* CsCl-type LaAg in Pm-3m: r²SCAN lattice constant a 3.816 Å, density ρ 7.375 g cm⁻³, mean nearest-neighbour distance 3.305 Å, minimum interatomic distance 3.305 Å; vs experiment: a = 3.79 Å (CsCl type)
* rhombohedral PbBi2Po4 in R-3m: r2SCAN+rVV10 lattice constant a 4.544 Å, c-axis lattice parameter 42.98 Å, density ρ 9.469 g cm⁻³, mean nearest-neighbour distance 3.213 Å, average spacing between neighboring layers 14.33 Å
* orthorhombic USSe in Pnma: GGA-PBEsol lattice constant a 7.173 Å, unit-cell parameter b 4.002 Å, c-axis lattice parameter 8.534 Å, density ρ 9.465 g cm⁻³, mean nearest-neighbour distance 2.780 Å, average nearest-neighbor distance around U (CN = 9) 2.872 Å
* tetra-auricupride (AuCu), substitutional Ge impurity at the Au site (Ge(Au)), 1-in-16 replacement: r²SCAN lattice constant a 2.890 Å, c-axis lattice parameter 3.469 Å, average bond length at the dopant site (12 nearest neighbors) 2.716 Å, relative change in volume per atom -0.237 %
* YSeF in P-6m2, As substituting for Se, 25% As: r²SCAN lattice constant a 3.951 Å, c-axis lattice parameter 4.087 Å, average bond length at the dopant site (12 nearest neighbors) 3.069 Å, relative change in volume per atom 0.929 %
* tetragonal PbSn4STe4 in I4/mmm, substitutional Sb impurity at the Sn site (Sb(Sn)) (next to 6 Te), dopant: Sb, 12.5%: r²SCAN (remark: doubtful: the k-mesh, or the interpolation on it, may be too coarse) lattice constant a 4.449 Å, c-axis lattice parameter 31.85 Å, average bond length at the dopant site (6 nearest neighbors) 3.150 Å, relative change in volume per atom 0.899 %
* tetragonal PtNiGe in P4/nmm: r²SCAN lattice constant a 3.644 Å, c-axis lattice parameter 6.140 Å, density ρ 13.30 g cm⁻³, mean nearest-neighbour distance 2.391 Å, average nearest-neighbor distance around Ni (CN = 12) 2.598 Å
* monoclinic Ti7WC6N2 in Pm: r²SCAN lattice constant a 5.270 Å, unit-cell parameter b 3.045 Å, c-axis lattice parameter 10.10 Å
* trigonal HgZn2Se2Te in P3m1, substitutional Fe impurity at the Zn site (Fe(Zn)) (next to 4 Se), 1-in-8 replacement: r²SCAN lattice constant a 4.231 Å, c-axis lattice parameter 10.37 Å, relative change in volume per atom 0.024 %
* Ca4HfNb3N8 in R-3m: r²SCAN lattice constant a 6.397 Å, c-axis lattice parameter 16.66 Å
* tetragonal MgMoPt6 in P4/mmm, substitutional Cd impurity at the Mg site (Cd(Mg)), 1-in-4 replacement: r²SCAN lattice constant a 3.940 Å, c-axis lattice parameter 7.892 Å, average bond length at the dopant site (12 nearest neighbors) 2.844 Å, relative change in volume per atom 0.687 %
* Hf3Zr4N7 in R3, Cl substituting for N (site 2 of 3), 1 in 14: r²SCAN lattice constant a 8.632 Å, c-axis lattice parameter 7.997 Å, average bond length at the dopant site (6 nearest neighbors) 2.542 Å, relative change in volume per atom 3.537 %
* corundum-type Ga2O3, substitutional Nb impurity at the Ga site (Nb(Ga)), 1-in-16 replacement: r²SCAN lattice constant a 5.020 Å, c-axis lattice parameter 13.55 Å, average bond length at the dopant site (6 nearest neighbors) 2.116 Å, relative change in volume per atom 2.229 %
* tetragonal ScTiPd6 in P4/mmm, substitutional Au impurity at the Pd site (Au(Pd)) (next to 8 Pd and 4 Ti), 1-in-24 replacement: r²SCAN lattice constant a 3.946 Å, c-axis lattice parameter 7.847 Å, average bond length at the dopant site (12 nearest neighbors) 2.780 Å, relative change in volume per atom 0.491 %
* UCoGa5 in P4/mmm, Ni substituting for Co, 1 in 4: r²SCAN lattice constant a 4.202 Å, c-axis lattice parameter 6.645 Å, average bond length at the dopant site (8 nearest neighbors) 2.473 Å, relative change in volume per atom 0.283 %
* HfZrO in P3m1: r²SCAN lattice constant a 3.233 Å, c-axis lattice parameter 5.174 Å
* orthorhombic Pd7Au3Zn2 in Fmmm, substitutional Hg impurity at the Zn site (Hg(Zn)), 1-in-6 replacement: r²SCAN lattice constant a 5.710 Å, unit-cell parameter b 7.600 Å, c-axis lattice parameter 17.14 Å, average bond length at the dopant site (12 nearest neighbors) 2.846 Å, relative change in volume per atom 1.208 %
* Ta3Nb3AsP5 in P1: GGA-PBEsol lattice constant a 3.331 Å, unit-cell parameter b 3.342 Å, c-axis lattice parameter 17.15 Å
* Ti2ZnN MAX phase, substitutional Co impurity at the Zn site (Co(Zn)), 1-in-8 replacement: r²SCAN lattice constant a 2.988 Å, c-axis lattice parameter 13.32 Å, average bond length at the dopant site (12 nearest neighbors) 2.869 Å, relative change in volume per atom -1.021 %
* monoclinic Ti3Nb2CN4 in C2/m: r²SCAN lattice constant a 10.20 Å, unit-cell parameter b 3.050 Å, c-axis lattice parameter 7.505 Å, β (conventional cell) 119.6 degrees
* trigonal Sr2RuGa6 in P-3: r²SCAN lattice constant a 6.017 Å, c-axis lattice parameter 5.840 Å
* triclinic CrCo5 in P1: GGA-PBEsol (remark: doubtful) lattice constant a 2.462 Å, unit-cell parameter b 4.643 Å, c-axis lattice parameter 5.778 Å, density ρ 9.330 g cm⁻³, mean nearest-neighbour distance 2.415 Å, average nearest-neighbor distance around Cr (CN = 12) 2.442 Å
* 1T-NbTe2 in P-3m1, Bi substituting for Nb, 11.1% Bi: r2SCAN+D3(BJ) (remark: doubtful: the cells may differ in a second way, such as a distortion that only some of them made, so their differences needn't come from the stated change) lattice constant a 3.781 Å, c-axis lattice parameter 6.668 Å, relative change in volume per atom 2.144 %
* rhombohedral LiTaF6 in R-3, substitutional Zn impurity at the Li site (Zn(Li)), 1-in-4 replacement: r²SCAN lattice constant a 5.110 Å, c-axis lattice parameter 13.80 Å, average bond length at the dopant site (6 nearest neighbors) 2.017 Å, relative change in volume per atom 0.795 %